DFT results

Within r2SCAN meta-GGA, an O atom (bonded to 2 In, 1 Ga and 1 Zn; 3.80 Å from the defect) at an O vacancy with one H 2.7 Å away (charge -1; as H on metal; the missing O was bonded to 1 In and 3 Zn; the metals nearest to the vacant site are In at 1.4 Å, Zn at 2.2 Å, Zn at 2.4 Å, Zn at 3.0 Å and In at 3.2 Å) in glassy InGaZnO₄ (remark: not checked against measurements; a learned potential made the glass; metals trap two of the electrons, and in HSE06 such forms are almost never as stable as charge +1; includes a lasting rearrangement of the glass; without the cell's charged background, about 0.2 eV higher per unit of positive charge; with the core hole its sign may differ) is found to have an initial-state O 1s core-level shift (CLS) from the mean O binding energy in the defect-free film of 0.22 eV and an initial-state O 1s core-level shift (CLS) from the same atom's binding energy in the pristine structure of 0.01 eV.
An O atom (bonded to 3 Ga; 2.97 Å from the defect) at an O vacancy (charge 0; the missing O was bonded to 2 Ga and 1 Zn; nearest metals Ga at 1.5 Å, Ga at 1.7 Å, Ga at 3.5 Å, Ga at 3.6 Å and Zn at 3.6 Å) in amorphous GaZnO_x (Ga/Zn = 1/1) was studied in r2SCAN meta-GGA (remark: not checked against measurements; a learned potential made the glass; includes a lasting rearrangement of the glass; with the core hole its sign may differ), where its initial-state O 1s core-level shift (CLS) from the mean O binding energy in the defect-free film equals 0.25 eV and its initial-state O 1s core-level shift (CLS) from the same atom's binding energy in the pristine structure equals -0.14 eV.
An O atom (bonded to 2 Ga and 1 Zn; 3.69 Å from the defect) at interstitial H (charge -1; as a hydroxyl; nearest metals Ga at 2.3 Å, Ga at 2.5 Å, Ga at 2.6 Å, Zn at 2.7 Å and Ga at 2.9 Å) in amorphous GaZnO_x (Ga/Zn = 5/1) was studied in r2SCAN meta-GGA (remark: not checked against measurements; a learned potential made the glass; metals trap two of the electrons; without the cell's charged background, about 0.2 eV higher per unit of positive charge; with the core hole its sign may differ), where its initial-state O 1s core-level shift (CLS) from the mean O binding energy in the defect-free film equals -0.50 eV and its initial-state O 1s core-level shift (CLS) from the same atom's binding energy in the pristine structure equals -0.58 eV.
An O atom (bonded to 1 In, 1 Ga and 2 Zn; 3.92 Å from the defect) at interstitial H (charge +1; as a hydroxyl; nearest metals Zn at 2.3 Å, Zn at 2.4 Å, Zn at 2.5 Å, Zn at 2.6 Å and In at 2.8 Å) in a-In–Ga–Zn–O with cation ratio In:Ga:Zn = 1:3:6 was studied in r2SCAN meta-GGA (remark: not checked against measurements; a learned potential made the glass; includes a lasting rearrangement of the glass; without the cell's charged background, about 0.2 eV higher per unit of positive charge; with the core hole its sign may differ), where its initial-state O 1s core-level shift (CLS) from the mean O binding energy in the defect-free film equals 0.39 eV and its initial-state O 1s core-level shift (CLS) from the same atom's binding energy in the pristine structure equals 0.24 eV.
Within r2SCAN meta-GGA, an O atom (bonded to 1 In and 2 Ga; 3.93 Å from the defect) at an O vacancy (charge +2; the missing O was bonded to 3 In; nearest metals In at 2.2 Å, In at 2.4 Å, In at 2.7 Å, Ga at 2.8 Å and Zn at 3.3 Å) in amorphous In-Ga-Zn oxide (In:Ga:Zn = 2:3:1) (remark: not checked against measurements; a learned potential made the glass; without the cell's charged background, about 0.2 eV higher per unit of positive charge; with the core hole its sign may differ) is found to have an initial-state O 1s core-level shift (CLS) from the mean O binding energy in the defect-free film of 0.09 eV and an initial-state O 1s core-level shift (CLS) from the same atom's binding energy in the pristine structure of -0.17 eV.
Within r2SCAN meta-GGA, an O atom (bonded to 2 Ga and 2 Zn; 3.57 Å from the defect) at an O vacancy holding one H (charge +1; as H on metal; the missing O was bonded to 2 Ga and 2 Zn; nearest metals Ga at 2.2 Å, Zn at 2.4 Å, Ga at 2.4 Å, Zn at 2.6 Å and Ga at 3.5 Å) in amorphous GaZnO_x (Ga/Zn = 2/1) (remark: not checked against measurements; a learned potential made the glass; without the cell's charged background, about 0.2 eV higher per unit of positive charge; with the core hole its sign may differ) is found to have an initial-state O 1s core-level shift (CLS) from the mean O binding energy in the defect-free film of 0.19 eV and an initial-state O 1s core-level shift (CLS) from the same atom's binding energy in the pristine structure of 0.14 eV.
Within r2SCAN meta-GGA, an O atom (bonded to 3 Ga; 2.88 Å from the defect) (the higher in shift of 2 such) at an O vacancy holding one H (charge -1; as H on metal; the missing O was bonded to 3 Ga; nearest metals Ga at 1.6 Å, Ga at 1.9 Å, Ga at 2.1 Å, Ga at 3.2 Å and Ga at 3.4 Å) in glassy Ga₂O₃ (remark: not checked against measurements; a learned potential made the glass; metals trap two of the electrons; without the cell's charged background, about 0.2 eV higher per unit of positive charge; with the core hole its sign may differ) is found to have an initial-state O 1s core-level shift (CLS) from the mean O binding energy in the defect-free film of 0.47 eV and an initial-state O 1s core-level shift (CLS) from the same atom's binding energy in the pristine structure of -0.13 eV.
An O vacancy holding two H (charge 0) in amorphous InZnO_x (In/Zn = 1/5) was studied in r2SCAN meta-GGA (remark: not checked against measurements; a learned potential made the glass; with the core hole its sign may differ), where its mean of 6 per-site averages of the initial-state O 1s XPS binding energy shift for oxygen within 4 Å of the defect, with respect to the same atoms in its absence equals 0.00 eV, its minimum over 6 defect sites of the mean initial-state O 1s core-level binding-energy shift of O atoms within 4 Å of the defect, relative to the same atoms without the defect equals -0.05 eV, its initial-state O 1s binding energy shift (averaged over O atoms within 4 Å of the defect, relative to the same atoms in the defect-free structure, maximum of 6 sites) equals 0.03 eV and its site-to-site 1σ variation in the initial-state O 1s CLS for 6 sites, each an average over O within 4 Å of the defect, relative to the same atoms without the defect equals 0.03 eV.